Simulation summary

When indium as a solute on the (111) face of cubic iridium (Ir) [#225] (unreconstructed stepped (332) slab, type-B close-packed step edge with a triangular microfacet, terraces 12.5 Å across, terrace-adsorbed In in the fcc hollow position, 8.1 Å of step per adatom) is calculated with DFT (PBEsol), the vertical distance above the unrelaxed terrace plane is 2.24 angstrom and the d_min(In-Ir) is 2.78 angstrom.